crystal, symmetry, system, method, remark, result
Ba2PtO2F2, No. 139, under biaxial strain of -1.2% in the (110) plane, DFT (PBEsol), -, electronic DOS in a window of about ±0.2 eV centered on the Fermi energy 0.421 states/eV per atom; strain energy per atom 2.539 meV atom⁻¹; average of the two in-plane principal stresses (tension taken as positive) -1.772 GPa
Sc2InS, No. 166, -, MN15-L, -, electronic DOS in a window of about ±0.2 eV centered on the Fermi energy 0.470 states/eV per atom; mean Fermi velocity ⟨vF⟩ 4.302 10⁵ m/s
Pt7Al, No. 225, -, DFT (PBEsol), "doubtful: the average over energy may be far from the value at the Fermi level itself, and can even change the other way", electronic DOS in a window of about ±0.2 eV centered on the Fermi energy 1.067 states/eV per atom
PdNiInSn, No. 99, same cell size and shape as PdNiInBi, LAK, -, electronic DOS in a window of about ±0.2 eV centered on the Fermi energy 0.396 states/eV per atom; mean Fermi velocity ⟨vF⟩ 6.592 10⁵ m/s
Ba2Pd3SiZn4, C222, -, HSE06 hybrid DFT, -, electronic DOS in a window of about ±0.2 eV centered on the Fermi energy 0.299 states/eV per atom
W2N3I3, No. 6, -, HSE06 hybrid DFT, doubtful, electronic DOS in a window of about ±0.2 eV centered on the Fermi energy 0.161 states/eV per atom
HfCoNi4, No. 216, same cell size and shape as HfPtNi4, r2SCAN meta-GGA, -, electronic DOS in a window of about ±0.2 eV centered on the Fermi energy 0.634 states/eV per atom; electron spin polarization in an energy window around EF -43.96 %; largest on-site spin moment 1.833 μB
Ir3Si2, No. 164, under biaxial strain of -1% in the (0001) plane, DFT (PBEsol), -, electronic DOS in a window of about ±0.2 eV centered on the Fermi energy 0.203 states/eV per atom; strain energy per atom 3.231 meV atom⁻¹; average of the two in-plane principal stresses (tension taken as positive) -3.579 GPa
AuNi2InSb, No. 156, -, vdW-DF-cx, -, electronic DOS in a window of about ±0.2 eV centered on the Fermi energy 0.419 states/eV per atom
Ti4CoAl3, No. 8, under biaxial strain of +0.5% in the (001) plane, HSE06 hybrid DFT, -, electronic DOS in a window of about ±0.2 eV centered on the Fermi energy 0.522 states/eV per atom; strain energy per atom 0.453 meV atom⁻¹; average of the two in-plane principal stresses (tension taken as positive) 0.941 GPa
TiSe2, P63mc, "-3% biaxial strain in the (0001) plane, other dimensions held", r²SCAN+rVV10, -, electronic DOS in a window of about ±0.2 eV centered on the Fermi energy 0.284 states/eV per atom
Co7Al, No. 225, -, AM05, -, electronic DOS in a window of about ±0.2 eV centered on the Fermi energy 1.452 states/eV per atom; electron spin polarization in an energy window around EF -46.85 %; largest on-site spin moment 1.337 μB